crystal  case  method  remark  result
H-capped silicon (100)-(2×1) surface, one H on each atom of the dimers  reaction Si-H* + HfCp(NMe2)3 → Si-Hf(C5H5)(NMe2)2* + HNMe2 (HfCp(NMe2)3 = (cyclopentadienyl)tris(dimethylamido)hafnium), lateral cell area: 1.18 nm²  ωB97M-V//r2SCAN+rVV10  not checked against measurements  energy of the adsorbed products relative to the separated reactants -0.79 eV; overall reaction energy, separated reactants to separated products -0.28 eV; by-product desorption energy 0.51 eV
methylated amorphous SiO2 (a model of SiOCH), with 2.8 Si-CH3 and 1.4 OH per nm²  reaction PhPO3H2 → C6H6O3P* + H* (by O-H scission, opening one of the surface's Si-O bonds; PhPO3H2 = phenylphosphonic acid), 1.45 nm² cell  r2SCAN+rVV10  not checked against measurements; one patch of a glass that a learned potential made; the slab may have a lower form  energy of the adsorbed products relative to the separated reactants -0.59 eV
CH₃CH* + O* -> CH₂CH* + OH* on Mo (321)  -  optB88-vdW//rev-vdW-DF2  not checked against measurements  energy change of the surface reaction, each species adsorbed on its own 0.02 eV
bare W(110) slab  reaction C6H13S* + H2 → HexSH + H* at a full inhibitor layer of hexanethiol (bound by HexSH → C6H13S* + ½ H2; 6.1 per nm²), lateral cell area: 1.48 nm²  r2SCAN+rVV10  this method missed its lab check on layers' densities and losses; the reference surface relaxed to a lower form  overall reaction energy, separated reactants to separated products 2.20 eV
CCHCHCCHC* dissociation into CCHCHC* and CHC* on Ru(0001)  -  RPBE//rev-vdW-DF2  not checked against measurements  energy change of the surface reaction, each species adsorbed on its own -0.05 eV
Rh(CH₂CHCH₂)₂* + O* -> Rh(CH₂CHCH₂)* + CH₂CHCH₂O* on Rh (111)  -  RPBE//rev-vdW-DF2  this method puts whole depositions too far uphill  energy change of the surface reaction, each species adsorbed on its own 0.27 eV
amorphous Si₃N₄ with 4.3×10¹⁴ cm⁻² NH₂ and 4.3×10¹⁴ cm⁻² NH  reaction Ru(tmm)(CO)3 → Ru(tmm)(CO)2* + CO (Ru(tmm)(CO)3 = tricarbonyl(trimethylenemethane)ruthenium) at a full inhibitor layer of HCOOH (bound by HCOOH + NH2* → CHO2* + NH3; 4.3 per nm²), less one molecule per cell,, lateral cell area: 1.16 nm²  optB88-vdW//r2SCAN+rVV10  not checked against measurements; its edge-sharing tetrahedra may be unusually reactive; one patch of a glass that a learned potential made; the separated products may be too high; the slab has a lower form  overall reaction energy, separated reactants to separated products 0.70 eV